First-principles data

* Pt2PdNi4 [R3m]: PET-OMat-S (machine-learned potential) volume 13.1 Å^3/atom
* Li4Tl2Al2SeS7 [P1]: DFT-r2SCAN (remark: doubtful: it includes the strain energy of another functional's geometry) enthalpy of formation -1.12 eV per atom